formula & space group & case & functional & remark & result \\
\hline
Cu$_{2}$Cr$_{3}$TaS$_{8}$ & P2/m & cobalt substitutional on copper, 1 of 4 replaced & N12 & not the ground state & density of states within about 0.4 eV of the Fermi level 0.352 states/eV per atom; spin polarisation near the Fermi level 11.43 %; net spin moment of the cell 19.5 μB; largest spin moment on one atom 2.737 μB \\
LaFeCoB$_{2}$ & I$\bar{4}$m2 & - & AM05 & doubtful: the average over energy may be far from the value at the Fermi level itself, and can even change the other way & density of states within about 0.4 eV of the Fermi level 0.613 states/eV per atom \\
Y$_{3}$InO & P6$_{3}$/mmc & neutral indium vacancy defect, 30-atom simulation cell & LDA & - & density of states within about 0.4 eV of the Fermi level 0.988 states/eV per atom \\
YPt$_{6}$Ga & P4/mmm & neutral platinum vacancy defect (next to 2 Ga, 8 Pt and 2 Y), 32-atom simulation cell & r2SCAN & - & density of states within about 0.4 eV of the Fermi level 0.542 states/eV per atom \\
ordered Hf$_{0.5}$Zr$_{0.5}$MoSi & Pmn2$_{1}$ & - & LDA & - & density of states within about 0.4 eV of the Fermi level 0.476 states/eV per atom \\
Ti4GeSb7 & Pm & neutral Ti vacancy (site 4 of 4), 24-atom cell & r2SCAN & - & density of states within about 0.4 eV of the Fermi level 0.462 states/eV per atom \\
ordered PdGa$_{0.25}$Al$_{0.75}$ & R3 & neutral aluminum on the gallium site, 32-atom simulation cell & PBEsol & - & density of states within about 0.4 eV of the Fermi level 0.273 states/eV per atom \\
Ti$_{4}$GaC$_{2}$ & Cmcm & neutral titanium vacancy defect (4-fold site), 42-atom simulation cell & HSE06 & - & density of states within about 0.4 eV of the Fermi level 0.363 states/eV per atom \\
Ba$_{4}$PtPdBr$_{2}$ & P2/m & neutral bromine self-interstitial, 32-atom simulation cell & r2SCAN-L & - & density of states within about 0.4 eV of the Fermi level 0.515 states/eV per atom \\
Ca3Mg7Ag4 & C2/m & - & r2SCAN+SOC & - & density of states within about 0.4 eV of the Fermi level 0.500 states/eV per atom \\
Ba2Pd3Ga4Sn & C222 & La substituting for Ba, 1 in 6 & HSE06 & - & density of states within about 0.4 eV of the Fermi level 0.442 states/eV per atom \\
YHf$_{2}$Rh$_{3}$ & P4/mmm & - & r2SCAN+SOC & - & density of states within about 0.4 eV of the Fermi level 0.665 states/eV per atom \\
Hf6FeSe2 & P31m & Cl substituting for Se, 1 in 6 & HSE06 & - & density of states within about 0.4 eV of the Fermi level 0.489 states/eV per atom \\
HfPtPd2Te8 & P3m1 & neutral Pd interstitial, 36-atom cell & r2SCAN & - & density of states within about 0.4 eV of the Fermi level 0.404 states/eV per atom \\
Ca$_{2}$Zn$_{3}$Al & Cm & silver substitutional on zinc (site 1 of 3), 16.7% Ag-doped & r2SCAN+SOC & - & density of states within about 0.4 eV of the Fermi level 0.450 states/eV per atom \\
Ta$_{7}$Nb$_{5}$ & Cmmm & zirconium substitutional on niobium (site 3 of 3), 1 of 10 replaced & HSE06 & - & density of states within about 0.4 eV of the Fermi level 1.136 states/eV per atom \\